DFT results

Crystal; Space group; Functional; Density [g/cm³]; Cohesive energy [eV/atom]; States at Fermi level [per eV per atom]
Ag1 Ti1; P-3m1, trigonal; DFT (r2SCAN); 7.44; 3.71; 0.70